We ran PET-MAD-S 1.6 (machine-learned potential) on rhombohedral CdIn4Sb4Se [R3m, rhombohedral] and found that its atomic volume is 33.9 A^3/atom.
When orthorhombic MnCo2Al2Ga2 [F222, orthorhombic] is calculated with LDA, the net spin moment is 0.19 μB per atom.